Calculated properties

We ran r2SCAN on r2SCAN+rVV10 geometries on a surface Zr atom (bonded to 6 O, and to Si of the adsorbate; 1.1 Å below the adsorbate-free surface's top heavy atom) beside the adsorbed product of the step SiCl3* → SiCl2* + Cl* (earlier: Si2Cl6 dissociates at its bond to SiCl3; SiCl3 = trichlorosilyl) on clean m-ZrO<sub>2</sub>(-111) (adsorbed at a surface density of 0.75 × 10¹⁴ per cm²) (remark: the product may have lower forms) and found that its ground-state q<sub>Bader</sub>(Zr) is 2.57 e and its QTAIM charge of Zr in the presence of the core hole, including the hole's charge is 2.53 e.